DFT results

HSE06 hybrid DFT gives Al5As4Sb (I-4m2) a calculated band gap of 1.84 eV.
HSE06 hybrid DFT gives the (010) facet of Al$_{5}$P$_{2}$As$_{2}$Sb (Imm2) (slab thickness = 6.0 Å) a calculated band gap of 0.39 eV.
DFT (PBEsol) predicts that LaPt$_{2}$GeSi (P4/nmm) (remark: doubtful: it includes the strain energy of another functional's geometry) has a formation energy of -1.07 eV/atom.
DFT (PBE) gives the (100) facet of Ga$_{6}$P$_{3}$Sb$_{2}$As (C2) (slab thickness = 18.4 Å) a calculated band gap of 0.67 eV.